First-principles data

[r²SCAN+rVV10] single In atom adsorbed on a suspended h-BN monolayer (remark: the electrons may not be bound; the conduction band edge is a weakly bound state; such values missed their lab check): (1-/0) charge transition level below the CBM = 0.31 eV
[r²SCAN+rVV10] Nd-substituted polar orthorhombic Hf₀.₅Zr₀.₅O₂ with Nd on 12.5% of cation sites and 3.12% of the O sites vacant to compensate it, zero stress, single Hf₁₄Zr₁₄Nd₄O₆₂ SQS, single domain, axis 1 ∥ long axis, axis 3 ∥ P (fluorite reference) (remark: not checked against measurements): elastic stiffness C44 = 75 GPa, elastic stiffness C55 = 60 GPa, elastic stiffness C66 = 97 GPa
[r²SCAN+rVV10] clean Ru(0001), reaction Hf(OtBu)4 → C16H35HfO4* + H* (by C-H scission; Hf(OtBu)4 = tetrakis(tert-butoxo)hafnium) at a full inhibitor layer of butanethiol (bound by BuSH → C4H9S* + ½ H2; 5.7 per nm²), less one molecule per cell,, slab cell with a surface area of 1.57 nm²: reacting C-H distance at the transition state = 1.75 angstrom, reacting H-Ru distance at the transition state = 1.65 angstrom, reacting C-Ru distance at the transition state = 2.40 angstrom
[r²SCAN with spin–orbit coupling] Hf6PtAl2 [P-62m], r2SCAN structure: mean Fermi velocity v_F = 4.27 ×10⁵ m/s
[r²SCAN+rVV10//rev-vdW-DF2] (CH3)3CNH2 adsorbed on Si-terminated Mo3Si(110) (remark: the same calculation in rev-vdW-DF2 missed its lab check): surface binding energy of the adsorbate, E_b (negative if bound) = -1.32 eV, formation energy relative to CH₄(g), NH₃(g) and H₂(g) = 1.61 eV
[r²SCAN+rVV10] Pt adatom on free-standing 1H-MoSe₂ monolayer with a Mo monovacancy (remark: not checked against measurements; leaving the opening costs more): permeation barrier across the sheet, referenced to the landing site = 0.18 eV
[r²SCAN-D4//ωB97X-D3(BJ)] gaseous AsI3, name: arsenic triiodide (remark: this method's mean absolute error is over its lab check's limit): vertical ionization energy = 8.82 eV
[r2SCAN] β-Ga2O3 [C2/m], Ge on Ga's site next to interstitial H, charge 0, at a 4-fold site of Ga, C1 symmetry, atom: the defect's H, with 1 Ge and 1 Ga as neighbours: ∠Ge–H–Ga = 107 °
[HSE06 on r²SCAN geometries] amorphous InGaZnO4 of low density (5.53 g/cm³), O atom (bonded to 1 In and 2 Ga; 3.08 Å from the defect) at interstitial H (charge +1; as a hydroxyl; nearest metals Zn at 2.5 Å, Ga at 2.5 Å, Zn at 2.5 Å, Ga at 2.7 Å and Zn at 3.0 Å) (remark: such values missed their lab check; a learned potential made the glass): C_Q (e²qQ/h) of ¹⁷O = 5.71 MHz
[PBEsol on r²SCAN+rVV10 geometries] Si substituting for Hf paired with an O vacancy at the 180° domain wall on (010) in polar orthorhombic (Pca2₁) Hf₀.₅Zr₀.₅O₂, Pbca-like wall with tetragonal mode reversed and polar layers in registry, layered cation order along c, q = 0, defect pair at (0, 0, 0) and (0.25, -0.25, -0.25) in the nonpolar parent cell, 3-fold coordinated O site, one pair per 53 Å² of wall, wall motion with O passing through the cation plane (remark: not checked against measurements): E_b of the pristine domain wall (same wall area) = 0.729 eV
[r²SCAN+rVV10] clean AlN(10-10), neutral Zn atom on Al's site, 1.23 nm² cell (remark: a carrier lies partly on the slab's underside): average Zn–host bond length in the topmost atomic layer = 1.92 angstrom, avg. Zn-host bond length (Zn in atomic layer 2) = 1.98 angstrom, average zinc–host bond length (zinc in the third atomic layer) = 2.03 angstrom, mean length of the Zn atom's bonds to the host (in the fourth atomic layer) = 2.02 Å, mean Zn-host bond distance (Zn in the 6th atomic layer) = 2.00 angstrom
[HSE06 ΔSCF on r²SCAN+rVV10 geometries] HfO₂(1̄11) (monoclinic, fluorinated, F coverage 18.3 nm⁻²), surface O atom (bonded to 2 Hf; 3.5 Å below the adsorbate-free surface's top heavy atom) beside reacted InMe3 (split into C2H6In (on F) and CH3 (on Hf)), at a coverage of 0.76/nm² (remark: its lab check passed, but had no case like this; the surface is metastable, as it has a lower form; other products may be lower): O 1s core-electron binding energy (CEBE) from the adsorbate-free substrate's vacuum level on a scale anchored to one measured line = 536.93 eV, O 1s chemical shift referenced to the substrate's own O 1s line = -1.02 eV
[HSE06] alpha-quartz silicon dioxide [P3₂21], Auᵢ migration, path: the lowest for long-range travel along one line, charge -1 (remark: not checked against measurements): activation barrier for hopping = 0.21 eV
[HSE06] near-interfacial Si DB (back bonds to 2 O and 1 Si) in the SiO₂/Si₀.₇₅Ge₀.₂₅(110) structure with Si₀.₇₅Ge₀.₂₅ constrained in-plane to the Si lattice, a-SiO₂ side of interface 1, d = 1.4 Å (remark: one site in one model; this method missed its lab check): effective electron correlation energy, U_eff, of the defect in charge state 0 = 0.88 eV
[RPBE//rev-vdW-DF2] reaction H2* → 2 H* on Ir(111) precovered with 2.5 (MeCp) per nm², lateral cell area: 1.61 nm² (remark: the saddle is mainly another motion than the bond's breaking): activation energy from the adsorbed reactant = 0.61 eV, reverse activation barrier from the separately adsorbed products = 1.05 eV, E_a,app (from the gas-phase reactant) = 0.64 eV
[ωB97X-D3(BJ)] gaseous Bi(OMe)⁻, doublet, anion of: methoxobismuth: R_Bi–O = 2.152 angstrom